harmonic transition-state theory on rev-vdW-DF2 gives CHNH$_2$* → CNH$_2$* + H* on the Al-terminated RuAl(100) surface (remark: this method missed its lab check on barriers) a log10(k$_1$/s⁻¹), forward step, T = 200 °C of 3.1, a log10(k$_1$/s⁻¹), forward step, T = 300 °C of 4.9, a log10(k$_1$/s⁻¹), forward step, T = 400 °C of 6.1 and a log10(k$_{rev}$/s⁻¹) at 300 °C, per site at unit coverages of 8.8.